| Compound | Space group | Case | Functional | Remark | Result |
|---|---|---|---|---|---|
| 4H-SiC | P63mc | interstitial Ta, 4H polytype, charge +3, no free-carrier scattering, 1e20 defects/cm³ | HSE06 (partly with r2SCAN force constants) + T-matrix and Boltzmann transport | the same calculation in r2SCAN missed its lab check on dopants that give free carriers; the defect's scattering is probably a little low; from a small supercell, whose images affect the defect strongly | mean phonon-defect scattering rate τ⁻¹ at a frequency of 2 THz 5.4 ns⁻¹; mean phonon-defect scattering rate τ⁻¹ at a frequency of 3 THz 99 ns⁻¹; mean phonon-defect scattering rate τ⁻¹ at a frequency of 4 THz 390 ns⁻¹; mean phonon-defect scattering rate τ⁻¹ at a frequency of 6 THz 180 ns⁻¹; mean phonon-defect scattering rate τ⁻¹ at a frequency of 8 THz 190 ns⁻¹; mean phonon-defect scattering rate τ⁻¹ at a frequency of 12 THz 210 ns⁻¹ |
| bixbyite indium oxide | - | point defect P_O, q = +3, P relaxed into a vacancy–P_i-like complex, phonon–electron scattering omitted, n_def = 1 × 10^20 cm^-3 | HSE06 (partly with r2SCAN force constants) + T-matrix and Boltzmann transport | the same calculation in r2SCAN missed its lab check on dopants that give free carriers; the defect's scattering is probably a little low | mean phonon-defect scattering rate τ⁻¹ at a frequency of 0.5 THz 0.30 ns⁻¹; mean phonon-defect scattering rate τ⁻¹ at a frequency of 1 THz 5.8 ns⁻¹; mean phonon-defect scattering rate τ⁻¹ at a frequency of 1.5 THz 52 ns⁻¹; mean phonon-defect scattering rate τ⁻¹ at a frequency of 2 THz 210 ns⁻¹; mean phonon-defect scattering rate τ⁻¹ at a frequency of 3 THz 180 ns⁻¹; mean phonon-defect scattering rate τ⁻¹ at a frequency of 4 THz 170 ns⁻¹ |
| zinc-blende ZnTe | - | point defect Sn_Te, 1E20 defects/cc, defect charge -2, free-carrier scattering off | r2SCAN + T-matrix and Boltzmann transport | this method missed its lab check on dopants that give free carriers; the defect's scattering is probably a little low; the change in the bonds probably reaches beyond the atoms calculated | mean phonon-defect scattering rate τ⁻¹ at a frequency of 0.5 THz 0.073 ns⁻¹; mean phonon-defect scattering rate τ⁻¹ at a frequency of 1 THz 2.8 ns⁻¹; mean phonon-defect scattering rate τ⁻¹ at a frequency of 1.5 THz 71 ns⁻¹; mean phonon-defect scattering rate τ⁻¹ at a frequency of 2 THz 49 ns⁻¹ |
| zinc-blende ZnSe | F-43m | interstitial H, charge +1, no free-carrier scattering, 1e20 defects/cm³ | HSE06 (partly with r2SCAN force constants) + T-matrix and Boltzmann transport | the same calculation in r2SCAN missed its lab check on dopants that give free carriers; the defect's scattering is probably a little low; rough, as an atom is too loosely held to be harmonic | mean phonon-defect scattering rate τ⁻¹ at a frequency of 0.5 THz 0.53 ns⁻¹; mean phonon-defect scattering rate τ⁻¹ at a frequency of 1 THz 30 ns⁻¹; mean phonon-defect scattering rate τ⁻¹ at a frequency of 1.5 THz 79 ns⁻¹; mean phonon-defect scattering rate τ⁻¹ at a frequency of 2 THz 50 ns⁻¹; mean phonon-defect scattering rate τ⁻¹ at a frequency of 3 THz 43 ns⁻¹ |
| ZnInGaO₄ (indium gallium zinc oxide) | R3m | point defect As_Zn, modeled as ordered, q = +1 defects at 1E20/cm³, no phonon scattering by electrons or holes | PBEsol (partly with r2SCAN force constants) + T-matrix and Boltzmann transport | the same calculation in r2SCAN missed its lab check on dopants that give free carriers; the defect's scattering is probably a little low; the real, disordered material conducts heat much less well; rough, as it relaxed to another structure than r2SCAN's; that move may be an artifact of one k-point | mean phonon-defect scattering rate τ⁻¹ at a frequency of 0.5 THz 0.26 ns⁻¹; mean phonon-defect scattering rate τ⁻¹ at a frequency of 1 THz 7.1 ns⁻¹ |
| zinc-blende GeSi | F4̄3m | point defect Nᵢ, modeled as ordered, q = +1 defects at 1E20/cm³, no phonon scattering by electrons or holes | HSE06 (partly with r2SCAN force constants) + T-matrix and Boltzmann transport | the same calculation in r2SCAN missed its lab check on dopants that give free carriers; rough, as its electronic state depends on the k-points; the real, disordered material conducts heat much less well | mean phonon-defect scattering rate τ⁻¹ at a frequency of 0.5 THz 0.054 ns⁻¹; mean phonon-defect scattering rate τ⁻¹ at a frequency of 1 THz 1.4 ns⁻¹; mean phonon-defect scattering rate τ⁻¹ at a frequency of 1.5 THz 37 ns⁻¹; mean phonon-defect scattering rate τ⁻¹ at a frequency of 2 THz 59 ns⁻¹; mean phonon-defect scattering rate τ⁻¹ at a frequency of 3 THz 66 ns⁻¹; mean phonon-defect scattering rate τ⁻¹ at a frequency of 4 THz 61 ns⁻¹ |
| AlSb (aluminum antimonide) | F4̄3m | point defect Fe_Al, 1×10^20 uncharged defects per cm³, each with 5 unpaired electrons | r2SCAN + T-matrix and Boltzmann transport | this method missed its lab check; leaves out scattering by the defect's spin or reorientation | mean phonon-defect scattering rate τ⁻¹ at a frequency of 0.5 THz 0.037 ns⁻¹; mean phonon-defect scattering rate τ⁻¹ at a frequency of 1 THz 0.73 ns⁻¹; mean phonon-defect scattering rate τ⁻¹ at a frequency of 1.5 THz 7.8 ns⁻¹; mean phonon-defect scattering rate τ⁻¹ at a frequency of 2 THz 25 ns⁻¹; mean phonon-defect scattering rate τ⁻¹ at a frequency of 3 THz 32 ns⁻¹ |
| zinc-blende BP | F-43m | interstitial Co, charge +1, 2 unpaired electrons, no free-carrier scattering, 1e20 defects/cm³ | r2SCAN + T-matrix and Boltzmann transport | this method missed its lab check on dopants that give free carriers; leaves out scattering by the defect's spin or reorientation | mean phonon-defect scattering rate τ⁻¹ at a frequency of 1.5 THz 0.15 ns⁻¹; mean phonon-defect scattering rate τ⁻¹ at a frequency of 2 THz 0.52 ns⁻¹; mean phonon-defect scattering rate τ⁻¹ at a frequency of 3 THz 3.9 ns⁻¹; mean phonon-defect scattering rate τ⁻¹ at a frequency of 4 THz 25 ns⁻¹; mean phonon-defect scattering rate τ⁻¹ at a frequency of 6 THz 210 ns⁻¹; mean phonon-defect scattering rate τ⁻¹ at a frequency of 8 THz 70 ns⁻¹ |
| wurtzite gallium nitride | P6₃mc | point defect Clᵢ, 1E20 defects/cc, defect charge +1, free-carrier scattering off | r2SCAN + T-matrix and Boltzmann transport | this method missed its lab check on dopants that give free carriers; the defect's scattering is probably a little low | mean phonon-defect scattering rate τ⁻¹ at a frequency of 1 THz 1.8 ns⁻¹; mean phonon-defect scattering rate τ⁻¹ at a frequency of 1.5 THz 22 ns⁻¹; mean phonon-defect scattering rate τ⁻¹ at a frequency of 2 THz 190 ns⁻¹; mean phonon-defect scattering rate τ⁻¹ at a frequency of 3 THz 53 ns⁻¹; mean phonon-defect scattering rate τ⁻¹ at a frequency of 4 THz 83 ns⁻¹; mean phonon-defect scattering rate τ⁻¹ at a frequency of 6 THz 87 ns⁻¹ |
| MgO (magnesium oxide) | Fm3̄m | point defect Pd_Mg, 1E20 defects/cc, defect charge +2, free-carrier scattering off | r2SCAN + T-matrix and Boltzmann transport | this method missed its lab check on dopants that give free carriers; the defect's scattering is probably a little low | mean phonon-defect scattering rate τ⁻¹ at a frequency of 2 THz 1.0 ns⁻¹; mean phonon-defect scattering rate τ⁻¹ at a frequency of 3 THz 6.0 ns⁻¹; mean phonon-defect scattering rate τ⁻¹ at a frequency of 4 THz 28 ns⁻¹; mean phonon-defect scattering rate τ⁻¹ at a frequency of 6 THz 170 ns⁻¹; mean phonon-defect scattering rate τ⁻¹ at a frequency of 8 THz 87 ns⁻¹; mean phonon-defect scattering rate τ⁻¹ at a frequency of 12 THz 160 ns⁻¹ |
| β-gallium oxide | C2/m | vanadium atom occupying a gallium lattice site, octahedral Ga site, +2 charge state, free-carrier scattering neglected, defect concentration 1×10²⁰ cm⁻³ | PBEsol (partly with r2SCAN force constants) + T-matrix and Boltzmann transport | the same calculation in r2SCAN missed its lab check on dopants that give free carriers; the defect's scattering is probably a little low; the change in the bonds probably reaches beyond the atoms calculated | mean phonon-defect scattering rate τ⁻¹ at a frequency of 1.5 THz 6.1 ns⁻¹; mean phonon-defect scattering rate τ⁻¹ at a frequency of 2 THz 29 ns⁻¹; mean phonon-defect scattering rate τ⁻¹ at a frequency of 3 THz 120 ns⁻¹; mean phonon-defect scattering rate τ⁻¹ at a frequency of 4 THz 81 ns⁻¹; mean phonon-defect scattering rate τ⁻¹ at a frequency of 6 THz 77 ns⁻¹ |
| cubic boron arsenide | - | point defect Feᵢ, defect conc. 1E20/cm3, q = +1, 3 unpaired e⁻, excl. free-carrier scattering | r2SCAN + T-matrix and Boltzmann transport | this method missed its lab check on dopants that give free carriers; leaves out scattering by the defect's spin or reorientation; rough, as its electronic state depends on the k-points | mean phonon-defect scattering rate τ⁻¹ at a frequency of 1.5 THz 0.30 ns⁻¹; mean phonon-defect scattering rate τ⁻¹ at a frequency of 2 THz 1.1 ns⁻¹; mean phonon-defect scattering rate τ⁻¹ at a frequency of 3 THz 9.7 ns⁻¹; mean phonon-defect scattering rate τ⁻¹ at a frequency of 4 THz 93 ns⁻¹; mean phonon-defect scattering rate τ⁻¹ at a frequency of 6 THz 81 ns⁻¹; mean phonon-defect scattering rate τ⁻¹ at a frequency of 8 THz 60 ns⁻¹ |
| wurtzite zinc oxide | - | point defect B_O, q = +3, B relaxed into a vacancy–B_i-like complex, phonon–electron scattering omitted, n_def = 1 × 10^20 cm^-3 | HSE06 (partly with r2SCAN force constants) + T-matrix and Boltzmann transport | the same calculation in r2SCAN missed its lab check on dopants that give free carriers; the defect's scattering is probably a little low; from a small supercell, whose images affect the defect strongly; the longest shear waves are probably too slow; the force constants are rough | mean phonon-defect scattering rate τ⁻¹ at a frequency of 0.5 THz 0.36 ns⁻¹; mean phonon-defect scattering rate τ⁻¹ at a frequency of 1 THz 6.2 ns⁻¹ |
| monoclinic hafnium oxide | - | point defect Ni_Hf, defect conc. 1E20/cm3, q = -2, 2 unpaired e⁻, excl. free-carrier scattering | PBEsol (partly with r2SCAN force constants) + T-matrix and Boltzmann transport | the same calculation in r2SCAN missed its lab check on dopants that give free carriers; the defect's scattering is probably a little low; leaves out scattering by the defect's spin or reorientation; the host's anharmonic force constants fit less well than usual | mean phonon-defect scattering rate τ⁻¹ at a frequency of 1.5 THz 7.4 ns⁻¹; mean phonon-defect scattering rate τ⁻¹ at a frequency of 2 THz 28 ns⁻¹; mean phonon-defect scattering rate τ⁻¹ at a frequency of 3 THz 69 ns⁻¹; mean phonon-defect scattering rate τ⁻¹ at a frequency of 4 THz 71 ns⁻¹; mean phonon-defect scattering rate τ⁻¹ at a frequency of 6 THz 66 ns⁻¹; mean phonon-defect scattering rate τ⁻¹ at a frequency of 8 THz 75 ns⁻¹ |
| ZB indium phosphide | - | point defect C_In, charge state -1, off-center C, free-carrier scattering neglected, defect concentration 1×10²⁰ cm⁻³ | PBEsol (partly with r2SCAN force constants) + T-matrix and Boltzmann transport | the same calculation in r2SCAN missed its lab check on dopants that give free carriers; the defect's scattering is probably a little low; rough, as its electronic state depends on the k-points; the force constants are rough | mean phonon-defect scattering rate τ⁻¹ at a frequency of 0.5 THz 0.19 ns⁻¹; mean phonon-defect scattering rate τ⁻¹ at a frequency of 1 THz 5.5 ns⁻¹; mean phonon-defect scattering rate τ⁻¹ at a frequency of 1.5 THz 76 ns⁻¹; mean phonon-defect scattering rate τ⁻¹ at a frequency of 2 THz 86 ns⁻¹; mean phonon-defect scattering rate τ⁻¹ at a frequency of 3 THz 310 ns⁻¹ |